crystal & space group & case & method & remark & result \\
\hline
WNb$_2$CrN$_4$ & P$\bar{3}$m1 & - & PBE & not the ground state & density of states within about 0.2 eV of the Fermi level 0.367 states/eV per atom; spin polarisation near the Fermi level 4.33 %; largest spin moment on one atom 1.178 μB \\
WMo$_3$N$_4$ & P$\bar{6}$m2 & uniaxial strain ∥ [1$\bar{1}$00]: +1% & LDA & - & density of states within about 0.2 eV of the Fermi level 0.356 states/eV per atom; energy relative to the unstrained cell 1.658 meV/atom; uniaxial stress, positive in tension 5.609 GPa \\
HfReS2Se2 & - & sheet, on the lattice of MoReS2Se2 & r²SCAN & - & density of states within about 0.2 eV of the Fermi level 0.392 states/eV per atom \\
Cu$_2$PbTiO$_4$ & I$\bar{4}$m2 & under 20 GPa & r²SCAN & doubtful & density of states within about 0.2 eV of the Fermi level 0.213 states/eV per atom \\
NbMo$_3$N$_4$ & C2/m & - & PBE & - & density of states within about 0.2 eV of the Fermi level 0.475 states/eV per atom \\
Mg$_7$Sn & P$\bar{6}$m2 & - & vdW-DF-cx & - & density of states within about 0.2 eV of the Fermi level 0.454 states/eV per atom \\
Na2HfVO4 & P4/mmm & - & LDA & - & density of states within about 0.2 eV of the Fermi level 0.332 states/eV per atom; spin polarisation near the Fermi level 53.43 %; largest spin moment on one atom 1.738 μB \\
Pb5C4Ge & R3m & - & MS2 & - & density of states within about 0.2 eV of the Fermi level 0.192 states/eV per atom \\
hexagonal TaB$_2$ & - & +0.75% biaxial strain parallel to (0001) & PBE & - & density of states within about 0.2 eV of the Fermi level 0.340 states/eV per atom; mean Fermi velocity 8.511 10⁵ m/s; energy relative to the unstrained cell 1.646 meV/atom; mean in-plane stress, positive in tension 3.983 GPa \\
RuCoPtSi$_6$ & Imm2 & (100) biaxial strain, ε$_∥$ = +1.5%, ε$_⊥$ = 0 & PBEsol & - & density of states within about 0.2 eV of the Fermi level 0.244 states/eV per atom; energy relative to the unstrained cell 7.889 meV/atom; mean in-plane stress, positive in tension 5.548 GPa \\
SiC & P6$_3$/mmc & - & r2SCAN+rVV10 & - & density of states within about 0.2 eV of the Fermi level 0.082 states/eV per atom \\
VGeSn & Fdd2 & - & PBEsol & doubtful & density of states within about 0.2 eV of the Fermi level 0.593 states/eV per atom \\
PdAuBi$_8$ & C222 & uniaxial strain ∥ [010]: -2.25% & PBEsol & - & density of states within about 0.2 eV of the Fermi level 0.569 states/eV per atom; energy relative to the unstrained cell 2.498 meV/atom; uniaxial stress, positive in tension -1.108 GPa \\
La$_3$Al & Pm$\bar{3}$m & at the lattice parameters of La$_3$Sn & PBEsol & - & density of states within about 0.2 eV of the Fermi level 1.284 states/eV per atom \\
Pd3Ni3Sn2 & Pmm2 & - & SCAN & - & density of states within about 0.2 eV of the Fermi level 0.533 states/eV per atom \\
ScTaC$_2$ & R$\bar{3}$m & -0.8% biaxial strain parallel to (0001) & PBEsol & - & density of states within about 0.2 eV of the Fermi level 0.146 states/eV per atom; energy relative to the unstrained cell 2.513 meV/atom; mean in-plane stress, positive in tension -4.478 GPa \\